Compound	System	Functional	Remark	Deviation of the cation interplanar spacing d_1,2 from its bulk value (planes indexed from the surface, averaged over the two film surfaces) [%]	Deviation of the cation interplanar spacing d_2,3 from its bulk value (planes indexed from the surface, averaged over the two film surfaces) [%]
substrate-free HfO2 film 4 cation layers thick, cut parallel to the (001) plane of the monoclinic P21/c crystal	2 O replaced by 2 F apiece on each surface per 26 Å² cell	r2SCAN+rVV10	not checked against measurements	1.7	0.2